Calculated properties

According to r2SCAN linear response, Fe₇CoRh₆ [#148] (transition: Curie) has a mean-field Curie temperature by linear response of 1635 K, a Curie-Weiss temperature by linear response of 1199 K and a magnon bandwidth by linear response of 865 meV.